r2SCAN gives CrP4Si4 (P1) a plasma frequency of 2.56 eV, a rms Fermi velocity of 4.48 ×10⁵ m/s, a resistivity times mean free path of 36.4 ×10⁻¹⁶ Ω m², a lowest plasma frequency of 1.77 eV, a highest plasma frequency of 3.20 eV and a resistivity times mean free path along best axis of 24.8 ×10⁻¹⁶ Ω m².
r2SCAN gives B2Ir2Mg (I4/mmm) a reflectance (450 nm) of 54 %, a reflectance (550 nm) of 53 %, a reflectance (633 nm) of 48 % and a reflectance (650 nm) of 48 %.
r2SCAN predicts that Au4La2SnZn (P-3m1) has a mean Bader basin volume (La) of 21.5 Å³, a mean Bader basin volume (Au) of 25.2 Å³, a mean Bader basin volume (Zn) of 17.1 Å³ and a mean Bader basin volume (Sn) of 24.9 Å³.
r2SCAN gives Cu4K2S9Sc4 (C2/m) a volume of 19.1 Å³/atom.
r2SCAN gives AsIrV6 (Pm-3) an interband ε2 (0.5 eV) of 82, an interband ε2 (0.75 eV) of 46, an interband ε2 (1 eV) of 53, an interband ε2 (1.25 eV) of 55, an interband ε2 (1.5 eV) of 57 and an interband ε2 (2 eV) of 35.
r2SCAN gives Al4PdY5 (P4/mmm) a mean Bader charge (Y) of 1.41 e, a mean Bader charge (Pd) of -1.75 e and a mean Bader charge (Al) of -1.33 e.
r2SCAN gives BiSc3N2 (P63/mmc) an electrons per atom (filled shells, Bi 6s) of 1.7, a band centre from the Fermi level (filled shells, Bi 6s) of -11.95 eV, an electrons per atom (filled shells, Bi 6p) of 3.4, a band centre from the Fermi level (filled shells, Bi 6p) of -3.74 eV, an electrons per atom (filled shells, Sc 3d) of 1.6 and a band centre from the Fermi level (filled shells, Sc 3d) of -3.26 eV.
HSE06 gives Ag5CuF8 (I-4) a sizes of the largest moments within atomic spheres (Cu) of 0.81 μB and a sizes of the largest moments within atomic spheres (Ag) of 0.57 μB.
r2SCAN gives AgLi2Sn (Fm-3m) a calculated band gap of 0.00 eV.
r2SCAN predicts that Sc2MgAu3 (P4/mmm) has a resistivity times mean free path along worst axis of 11.6 ×10⁻¹⁶ Ω m².
r2SCAN gives LaRh3Zn2 (P6/mmm) a mean Bader charge (La) of 1.62 e, a mean Bader charge (Rh) of -0.67 e and a mean Bader charge (Zn) of 0.19 e.
r²SCAN+rVV10 predicts that As5La6 (C2/m) has a magnetisation of 0.035 T and a spin polarisation at Fermi level of -15 %.
r2SCAN gives ScTi2Mo (P4/mmm) a net moment of 0.36 μB/atom.
r²SCAN+U shifted to the HSE06 gap gives MnO6TiW (P-31c) an onset of direct absorption at 1 per μm of 3.37 eV, a calculated onset above band gap of 0.07 eV, an onset of direct absorption at 10 per μm of 3.48 eV, a direct absorption at 589 nm of 0.00 per μm and an efficiency of an ideal solar cell 0.5 μm thick by direct absorption of 1.9 %.
r2SCAN gives Au-197 Moessbauer spectrometry of AlAuCuSc (F-43m) a quadrupole splitting (Au) of 0.00 mm/s.
r²SCAN+rVV10 predicts that LiNpS4Sb (Imma) has an electrons per atom (filled shells, S 3p) of 4.6 and a band centre from the valence band top (filled shells, S 3p) of -2.96 eV.
r²SCAN+rVV10 gives Br6GaKTh (P-31c) a field gradient Vzz (K) of 0.46 ×10²¹ V/m², a field gradient's asymmetry (K) of 0.00, a quadrupole coupling size (K) of 0.668 MHz, a highest NQR line (K) of 0.334 MHz, a field gradient Vzz (Ga) of 0.46 ×10²¹ V/m² and a field gradient's asymmetry (Ga) of 0.00.
r2SCAN predicts that Pt5Sb2Sr (Immm) has a states at the Fermi level of 0.67 per eV per atom.
r²SCAN+rVV10 predicts that Cd2Cs2SnTe4 (C2/m) has a distance to the next valence band of 0.85 eV.
r²SCAN+rVV10 shifted to the HSE06 gap predicts that As2Se4Sr (P1) has a refractive index at 589 nm (at 28° from c) of 2.98, a refractive index at 589 nm (at 45° from b) of 3.67 and a refractive index at 589 nm (at 52° from b) of 3.84.
r2SCAN predicts that Zr2TiPd3 (Cmmm) has a mean Bader charge (Zr) of 1.42 e, a mean Bader charge (Ti) of 1.49 e and a mean Bader charge (Pd) of -1.44 e.
HSE06 predicts that NaPtI4 (C2/m) has a calculated least direct gap of 0.85 eV.
r²SCAN shifted to the HSE06 gap gives F4KOV (P21/c) a refractive index at long wavelengths of 1.63, an electronic permittivity of 2.67, a refractive index at 589 nm of 1.66, a birefringence at long wavelengths of 0.100, a birefringence at 589 nm of 0.107 and a Abbe number of 37.
r2SCAN predicts that CuHf2Zn (Fm-3m) has a colour CIELAB (L*) of 76, a colour CIELAB (a*) of -2, a colour CIELAB (b*) of 3 and a colour CIELAB (C*) of 3.